Simulation summary

formula & symmetry & system & functional & remark & result \\
\hline
(100) silicon with a 2×1 dimer reconstruction and every dimer atom singly H-terminated & - & etch step (*Si)2(*SiH)SiH + HCl(g) → (*Si)(*SiH)SiHCl + *SiH (HCl breaking the Si-Si back bond; doped with P; P in place of a subsurface Si, two bonds from the site), 1.18 nm² surface cell & RPBE//r²SCAN+rVV10 & not checked against measurements; a state is metallic, and so sensitive to the k-mesh & binding energy of the reactant to the surface (negative if bound) 0.15 eV; energy change on forming the product from the separated reactants at the most favourable site identified 0.25 eV \\
amorphous In-Ga-Zn oxide (In:Ga:Zn = 4:1:1) & - & In atom (bonded to 6 O at 2.07 to 2.36 Å), defect-free, quenched sample 6 & LAK on r²SCAN geometries & such values missed their lab check, which had only other elements; a learned potential made the glass; the sign means little, as η is near 1 & ¹¹⁵In quadrupolar coupling constant C_Q -142 MHz \\
aqueous [Mo(H3SiO4)(H2O)5]²⁺ & - & octahedral, quartet, ligand bound by 1 O, protonated at O ×3; ligand, in any protonation state: silicate & B3LYP-D4/C-PCM with no outer waters & - & O–H distance for the bond involving the most positive hydrogen atom 0.973 Å; vibrational zero-point energy 453.8 kJ mol⁻¹; molybdenum coordination number (CN) 6 \\
ZB AlN containing 12.5% beryllium and 12.5% tin (cation basis) & - & fully relaxed, single Al$_{36}$Be$_{6}$Sn$_{6}$N$_{48}$ SQS & GGA-PBEsol & the same calculation in HSE06 missed its lab check & calculated band gap (counting any defect levels) 2.40 eV \\
F-covered monoclinic HfO$_{2}$($\bar{1}$11), 18.3 F atoms/nm² & - & reaction Hf(acac)* + F* + Sn(acac)2(g) → Hf(acac)2* + SnF(acac)(g) at a top Hf atom (originally bonded to 6 F; already out on the surface, 6.3 Å from its lattice site), reconstructed surface, 1.31 nm² cell & rev-vdW-DF2//r²SCAN+rVV10 & not checked against measurements; the surface has many rebuilt forms, and lower ones may exist; the surface is metastable, as it has a lower form & ligand-uptake reaction energy -0.86 eV \\
gas-phase dissociation Sn(tBu)(NMe2)3⁺ → Sn(tBu)(NMe2)2 + NMe2⁺ (rearranged) & - & - & ωB97M-V//ωB97X-D3(BJ) & not checked against measurements & dissociation energy at 0 K 1.35 eV \\
(CH$_{3}$)$_{3}$CNH$_{2}$ on F-precovered Ru(0001) (11.8 F/nm²) & - & surface cell area 1.02 nm² & rev-vdW-DF2 & - & net Bader charge of the adsorbate 0.40 e; work function shift upon adsorption -1.01 eV; highest harmonic vibrational frequency of the adsorbate 3250 cm-1 \\
In-Zn-O in the amorphous phase (In:Zn at. ratio 2:1) & - & O atom (neighbours Zn at 1.86 Å (which has 4 O), In at 2.09 Å (5 O), In at 2.09 Å (6 O)), quenched sample no. 6, free of defects, convolved with a 1 eV broadening function, energies calibrated on the observed peak of ZnO & r²SCAN with half a core hole & such values missed their lab check; a learned potential made the glass & leading-edge position of the O K-edge XAS at σ$_{abs}$ = 0.25 Mb 531.08 eV; centroid energy of the O K-edge absorption spectrum between 528 and 548 eV 538.63 eV; O K-edge XANES peak energy (peak 1 of 3) 534.3 eV; energy of the 2nd of 3 maxima in the oxygen K-edge X-ray absorption spectrum 539.8 eV; hν at O K-edge XAS peak 3 of 3 544.0 eV \\
H$_{2}$O$_{2}$_ads → 2 OH_ads on Mo(110) (initial acac coverage 2.3 nm⁻²) & - & 1.75 nm² cell, acac: acetylacetonate & harmonic transition-state theory on r²SCAN+rVV10//rev-vdW-DF2 & the same calculation in rev-vdW-DF2 missed its lab check on clean surfaces' barriers; the layer rearranges into a lower form than its reference; the layer has a lower arrangement that the search missed; no saddle, as the path falls straight to the products; may be too fast, as any rise to the separated fragments isn't counted; a reactant or product has no intact minimum & log10 of the reverse reaction rate per site in s⁻¹ at unit coverages and 300 °C -31.1 \\
α-quartz SiO2 & P3221 & B on Si's site next to Ga on Si's site, in its lowest form at each charge & r²SCAN & the supercell may bias an open shell's anisotropy; not checked against measurements & lowest eigenvalue of the elastic dipole tensor in charge state -1, with the Fermi level at the VBM (positive for lattice expansion) -4.5 eV; middle of the three eigenvalues of the elastic dipole P, charge state q = -1, Fermi level pinned at the VBM, P > 0 for expansion -0.9 eV; highest elastic dipole principal value for the defect with charge -1, Fermi level at the top of the valence band (expansion positive) 2.7 eV \\
adsorbate-free Al (111) facet & - & N atom (bonded to 2 C and Hf, and to Al of the surface) of intact adsorbed HfCp(NMe2)3, at a coverage of 0.91/nm² & RPBE ΔSCF on r²SCAN+rVV10 geometries & its lab check passed, but had no case like this; the hole is probably overscreened in this small cell & N 1s binding energy (referenced to the Fermi level, calibrated to one measured line) 399.35 eV \\
wurtzite GaN & P6$_{3}$mc & pair made of phosphorus substituting for nitrogen and phosphorus substituting for nitrogen, charge +1, spin 1/2, about Cs symmetry, nucleus: P with 4 Ga at 2.23 to 2.29 Å, part of the defect and with the most spin, mean of 2 alike & HSE06 & this charge is never the stable one & spin-up minus spin-down electron count in the atom's Voronoi cell 0.284 electrons; N$_{s}$↑ − N$_{s}$↓ in the atom's PAW sphere 0.011 electrons; spin-up minus spin-down p occupation in the atom's PAW sphere 0.181 electrons; d-orbital spin population in the atom's PAW sphere 0.004 electrons \\
monoclinic ZrO$_{2}$ & P2$_{1}$/c & chromium substituting for zirconium, charge 0, spin 1, about C1 symmetry, nucleus: O with 1 Cr at 1.79 Å and 2 Zr at 2.25 to 2.27 Å, 1.79 Å from the atom with the most spin & PBEsol on HSE06 geometries & - & isotropic hyperfine parameter a for ¹⁷O 3.94 MHz; anisotropic ¹⁷O hyperfine coupling constant b (A∥ = a + 2b) -6.46 MHz; quadrupolar coupling constant χ of oxygen-17 3.10 MHz; spin-up minus spin-down electron count in the atom's Voronoi cell -0.022 electrons \\
hydroxylated (001) face of anatase-phase TiO$_{2}$ bearing 4.7 terminal OH groups per square nanometer & - & surface O atom (bonded to H and Ti, and to Mo of the adsorbate; donating an H bond to O; 0.1 Å above the adsorbate-free surface's top heavy atom) beside intact adsorbed MoOCl4, at a coverage of 0.78/nm² & r²SCAN+rVV10 & the real surface's full reconstruction is left out & internuclear distance of the oxygen-hydrogen bond 1.01 Å; internuclear distance of the oxygen-titanium bond 1.85 Å; O(surface)-Mo(adsorbate) bond distance 2.35 Å; H···acceptor distance of the hydrogen bond donated to O 1.55 Å \\
SiH$_{3}$N(CH$_{3}$)$_{2}$* → N(CH$_{3}$)$_{2}$* + SiH$_{3}$* on the (110) face of CsCl-type RuSi, Ru/Si-terminated, with an Si precoverage of 14.4 per nm² & - & surface cell area 0.97 nm² & r²SCAN+rVV10//rev-vdW-DF2 & not checked against measurements; the surface itself rearranges & reaction energy with each species adsorbed separately -0.25 eV \\
non-crystalline HfO$_{2}$ carrying 6.7 fluorine atoms per nm² of surface & - & surface Hf atom (bonded to 5 O, and to F of the adsorbate; 4.0 Å below the adsorbate-free surface's top heavy atom) beside reacted XeF2 (split into Xe (with no bond to the surface) and 2 × F (on Hf)), at a coverage of 0.84/nm² & HSE06 ΔSCF on r²SCAN+rVV10 geometries & its lab check passed, but had no case like this; one small patch, and a learned potential made the glass; the surface is metastable, as it has a lower form; other products may be lower; less sure for a transition metal in a compound & E$_{B}$(Hf 4f7/2) − E$_{B}$(substrate Hf 4f7/2) 0.43 eV \\
beta-Ga$_{2}$O$_{3}$ & - & pair made of lithium substituting for gallium and hydrogen at an interstitial site, 4-coordinate Ga site, mean Ga–O bond length 1.84 Å, spin-only moments 2 μB (charge +1) and 1 μB (charge 0) & DD-r²SCAN & - & (0/+) donor level above the valence band 1.84 eV; (0/+) donor level below the conduction band 3.71 eV \\
a shorted capacitor of polar (Pca21) Hf0.5Zr0.5O2 (001) on Ti-ended TiN(111) and under Nb-ended NbN(111) & - & 8 cation planes thick, ordered alloy, rock-salt TiN and rock-salt NbN strained to fit the film, abrupt single-domain model, polarization counted from cubic fluorite & TASK on r²SCAN+rVV10 geometries & not checked against measurements; an electrode reconstructed; electrons in the film probably pin an interface's barrier; such voltages were far off in lab checks, mostly with the wrong sign & V$_{bi}$ at D = 0 (top electron barrier minus bottom) 0.01 V \\
cubic RhAl & Pm$\bar{3}$m & vacancy-mediated migration of ruthenium, starting from an Ru_Al–V_Al pair, whose minimum-energy arrangement puts Ru on the Rh sublattice & r²SCAN & - & Bader charge on Ru at the saddle point 0.13 e; μ(Ru) at the transition state 1.93 Bohr magnetons; V$_{rel}$ (saddle point) 4.9 Å^3; shortest Ru–Rh separation in the transition-state geometry 2.61 Å; shortest Ru–Al separation in the transition-state geometry 2.87 Å \\
orthorhombic Si$_{2}$N$_{2}$O & Cmc2$_{1}$ & pair made of boron substituting for silicon and boron substituting for silicon, charge -1, spin 1/2, about C1 symmetry, nucleus: Si with 1 O at 1.62 Å and 3 N at 1.71 to 1.79 Å, 1.79 Å from the atom with the most spin & HSE06 & the isotropic part lacks core polarization & isotropic hyperfine constant a(²⁹Si) 33.3 MHz; ²⁹Si anisotropic hyperfine parameter b (with A∥ = a + 2b) -0.55 MHz \\
cleavage of B-O in BF$_{2}$-OSi(OH)$_{3}$ (cluster model for borosilicate glass) by OH⁻/N(CH$_{3}$)$_{4}$⁺ in aqueous media & - & 3 additional explicit water molecules, 1 M preassociated etchant, associative pathway & r²SCAN-D4/SMD//B3LYP-D4 & this method missed its lab check; no saddle was found, so a constrained structure stands in for it; in ωB97M-V/SMD it lies below a neighboring minimum, so is no barrier from that side & G(TS1) − ΣG(isolated reactants) at 25 °C (B–O bond formation and 2 H transfers) -31.1 kJ mol⁻¹ \\
adsorbate-free W (110) facet & - & S atom (bonded to 4 W of the surface) of reacted SF4 (split into S (on W) and 4 × F (on W)), at a coverage of 0.88/nm² & r²SCAN on r²SCAN+rVV10 geometries & other products may be lower & ground-state Bader charge of S -0.88 e; Bader atomic charge q(S) in the core-hole final state, hole charge counted -0.66 e; ΔN$_{Bader}$ of the adsorbate (core-hole state minus ground state, overestimates charge transfer) 0.79 \\
tetragonal ordered Ga$_{0.5}$Al$_{0.5}$Sb & P$\bar{4}$m2 & strontium substituting for aluminum, alloy with an ordered atomic arrangement & DD-RSH-CAM & spin-orbit coupling matters here, and is left out; may be too deep; this method missed its lab check & (−/0) acceptor level above the valence band 0.23 eV; (−/0) acceptor level below the conduction band 0.94 eV \\
the reaction Rh(cod)(Cp)* + O* → Rh(Cp)* + cyclo[CH(O)CH2CH2CHCHCH2CH2CH]* on Rh(100) & - & cod: 1,5-cyclooctadiene & RPBE//rev-vdW-DF2 & the path may rise further; the barrier may be too low, as DFT didn't follow the whole path; only an estimate, as no saddle converged & transition-state energy relative to the separately adsorbed reactants 2.44 eV \\